At the a learned potential, Reuss's bound at 300 K, on a structure that the potential relaxed and DFT didn't level, hexagonal Al3Hf4 (P6/mmm) shows a bulk modulus in the Reuss approximation at room temperature computed with a machine-learned force field of 119.4 GPa.
At the a learned potential, Reuss's bound at 300 K, on a structure that the potential relaxed and DFT didn't level, tetragonal CrGeO4 (I4_1md) shows a bulk modulus in the Reuss approximation at room temperature computed with a machine-learned force field of 255.7 GPa.
According to a learned potential, Reuss's bound at 300 K, on a structure that the potential relaxed and DFT didn't, Dy2RhGa3 (Cm) has a bulk modulus in the Reuss approximation at room temperature computed with a machine-learned force field of 89.5 GPa.
At the a learned potential, Reuss's bound at 300 K, on a structure that the potential relaxed and DFT didn't level, Zn2VO4 (Imma) shows a bulk modulus in the Reuss approximation at room temperature computed with a machine-learned force field of 175.4 GPa.
At the a learned potential, Reuss's bound at 300 K, on a structure that the potential relaxed and DFT didn't level, monoclinic Ni7V3 (C2/m) shows a bulk modulus in the Reuss approximation at room temperature computed with a machine-learned force field of 198.5 GPa.
At the a learned potential, Reuss's bound at 300 K, on a structure that the potential relaxed and DFT didn't level, Ti5CN4 (R-3m) shows a bulk modulus in the Reuss approximation at room temperature computed with a machine-learned force field of 282.2 GPa.
At the a learned potential, Reuss's bound at 300 K, on a structure that the potential relaxed and DFT didn't level, orthorhombic NiPr (Cmcm) shows a bulk modulus in the Reuss approximation at room temperature computed with a machine-learned force field of 67.8 GPa.
At the a learned potential, Reuss's bound at 300 K, on a structure that the potential relaxed and DFT didn't level, orthorhombic ScLaO3 (Pnma) shows a bulk modulus in the Reuss approximation at room temperature computed with a machine-learned force field of 166.6 GPa.